When a copper(111)/antimony(0001) junction is calculated with r²SCAN+rVV10, the work of separation per unit area is 1.41 J m⁻², the shortest film–substrate distance is 2.67 Å and the contact potential difference (CPD) is 0.700 eV.